When CaGeO3 perovskite (Pnma) is calculated with revTPSS, the formation energy is -2.33 eV/atom. When CaGeO3 (triclinic, P-1) is measured, the formation enthalpy is -1285.3 kJ/mol (298 K).